Computed values

Formula  Symmetry  System  experimental value  Functional  Result
1T-hafnium disulfide  -  -  band gap = 1.96 eV (n-type)  hybrid DFT (HSE06)  calculated energy band gap 1.85 eV
C2NTi6  P4_2/mnm  (110) surface  -  DFT (r2SCAN)  surface energy σ 2.64 J m⁻²
Li2NiO4Sn  P2/m  -  -  r²SCAN+U  volume per atom 9.8 Å³/atom
GeMgZn  Pnma  -  -  DFT (r2SCAN)  theoretical density 5.10 g/cm^3; E_hull (compound itself excluded from the hull) 35 meV/atom; cohesive energy 2.50 eV/atom; Fermi-level density of states 0.19 per eV per atom
Al2AsP  P-4m2  point defect F_i  -  the study of a defect in HSE06 (in r²SCAN's lattice)  donor level below the CBM (HSE06) 1.45 eV; acceptor transition level of the defect above the valence band maximum (HSE06) 0.47 eV; min(ET − EV, EC − ET) for the deepest defect level in HSE06 0.47 eV
LaGaTe2  P21/m  (011) surface  -  DFT (r2SCAN)  surface energy σ 0.39 J m⁻²
Ag4MgSc3  P4/mmm  -  -  DFT (r2SCAN)  enthalpy of formation -0.25 eV/atom
CsHgS3Tm  Cmcm  -  -  r²SCAN+rVV10  enthalpy of formation -1.53 eV/atom
As2SrZn2  P-3m1  -  -  DD-RSH-CAM with spin-orbit coupling  calculated minimum direct energy gap less the fundamental gap with the dielectric-dependent range-separated hybrid DD-RSH-CAM 0.10 eV
RuTi2V2  I4/mmm  (103) surface  -  DFT (r2SCAN)  surface energy σ 2.51 J m⁻²
Ti5MnSb2  I4/mcm  -  -  DFT (r2SCAN)  shear modulus 64 GPa; Young's modulus of elasticity 160 GPa
Ag2CdSe3SiTe  Cm  point defect H_i  -  the study of a defect (r²SCAN+rVV10, against HSE06's band edges)  defect formation enthalpy at mid-gap EF under the growth conditions most favourable to the defect 1.57 eV
Ca4Nb6O19  I23  -  -  r²SCAN+rVV10  theoretical density 4.35 g/cm^3; E_hull (compound itself excluded from the hull) 135 meV/atom; cohesive energy 6.62 eV/atom
BaY2CoO5  Pnma  -  -  hybrid DFT (HSE06)  maximum local moment m_max 2.52 μ_B; net magnetization 0.00 T; energy of the lowest non-ferromagnetic order relative to the ferromagnetic state -6 meV per magnetic atom
Ti4CN3  Pm-3m  -  -  DFT (r2SCAN)  shear modulus 211 GPa; Young's modulus of elasticity 509 GPa
Sc4Te3S2  C2/m  (201) surface  -  DFT (r2SCAN)  surface energy σ 0.39 J m⁻²